{"compound": "VPd₅Te", "space_group": "P4/mmm", "system": "+1.5% uniaxial strain along [001]", "method": "OFR2", "calculated bandgap [eV]": 0.00}
{"compound": "MnFeCo₂Ni₄", "space_group": "Pmm2", "method": "r²SCAN", "cell parameter a [angstrom]": 3.512, "lattice parameter b [angstrom]": 3.567, "cell parameter along the c axis [angstrom]": 7.075, "ρ_calc [g/cm3]": 8.682, "mean nearest-neighbour distance [angstrom]": 2.477, "smallest first-neighbour distance of manganese [angstrom]": 2.503}
{"compound": "Pd5Al3", "space_group": "Cmmm", "method": "PET-MAD-S 1.6 (machine-learned potential)", "remark": "without LO-TO splitting", "highest optical phonon frequency at Γ [cm^-1]": 355}
{"compound": "Fe₂Pt₃Ni₂", "space_group": "Cm", "method": "PBEsol+DMFT", "largest screened d-shell local moment in the paramagnetic phase [μ_B]": 2.631, "largest instantaneous d-electron local moment [μ_B]": 2.834}
{"compound": "C₁₀H₂Cl₂O₂S₂", "space_group": "P2₁/c", "system": "at 6 GPa", "method": "rVV10", "minimum optical phonon frequency ω_min at the Γ point (imaginary modes negative) [cm^-1]": 12.16}
{"compound": "Cd₄SSe₂Te", "space_group": "Pmm2", "system": "at 2 GPa", "method": "r²SCAN", "me* [m0]": 0.10}
{"compound": "Pb₄N₂BrI", "space_group": "R3̄m", "method": "r²SCAN", "density of states N(E) averaged over approximately EF ± 0.2 eV [states/eV per atom]": 0.094}
{"compound": "MgCd2ZnSe4", "space_group": "P-42m", "method": "GGA-PBEsol", "bulk elastic modulus [GPa]": 54}